Computed values

When Sb substituting for Zr in HfZrO4 [C2/m] (25% Sb) is calculated with DFT-PBE, the computed largest eigenvalue gap in the neighborhood of the Fermi level is 2.304 eV and the computed HOMO-LUMO gap is 0.116 eV. When rhombohedral ordered RuGe0.25Si0.75 [R3] is calculated with r2SCANh, the computed largest eigenvalue gap in the neighborhood of the Fermi level is 0.806 eV and the computed HOMO-LUMO gap is 0.806 eV. When an In substitutional on Mg (site 2 of 2) in orthorhombic ordered Mg0.75Cd0.25F2 [Cmcm] (1 out of 6) is calculated with PBEsol+D3, the computed largest eigenvalue gap in the neighborhood of the Fermi level is 3.816 eV and the computed HOMO-LUMO gap is 0.000 eV. We ran DFT-PBEsol on a Sb substitutional on Sn in orthorhombic SnHfSiGeO8 [Imm2] (1 out of 4) and found that its computed largest eigenvalue gap in the neighborhood of the Fermi level is 1.465 eV and its computed HOMO-LUMO gap is 0.000 eV.